First-principles data

r²SCAN gives the fcc Ir(111) / 1 atomic plane of bcc Ta(110) / fcc Ir(111) junction (listed from the bottom up, matched at 6:5:6 surface cells, strained by up to 0.9%, each crystal's close-packed rows turned from the last one's by 19° then 19°, the two leads aligned) (remark: an idealized interface) a bottom Ir net Bader charge per unit interface area of -6.9 e/nm², an areal Bader charge density of the Ta of 13.8 e/nm² and a net Bader charge per unit area of the upper Ir of -6.9 e/nm².